| formula | symmetry | functional | V/N [Å³ per atom] |
|---|---|---|---|
| Zr3Mo2Co2Si2 | P4/nmm | r2SCAN | 16.4 |
| monoclinic ZnSn₂SiO₅ | No. 4 | r2SCAN+rVV10 | 15.5 |
| monoclinic ScVWO₇ | No. 14 | r2SCAN+rVV10 | 12.5 |
| CuPdTe3 | R-3m | r2SCAN+rVV10 | 23.9 |